{"formula": "Mg2NiB2", "sg": "P4/mbm", "case": "plane: (0 0 1), along: 1 0 0", "xc": "DFT (r2SCAN)", "ideal shear strength of the (001) planes along a [GPa]": 10.5, "shear strain at the peak stress [%]": 20}